Simulation summary

With DFT-HSE06, we obtain for an osmium substitutional on titanium in rutile (titanium dioxide) (charge +1, spin 3/2, about D2h symmetry, nucleus: Ti with 6 O at 1.89 to 2.01 Å, 3.02 Å from the atom with the most spin, mean of 2 alike) (remark: not checked against measurements) a quadrupole coupling eQVzz/h of ⁴⁷Ti of -16.8 MHz and a field-gradient asymmetry η of 0.18.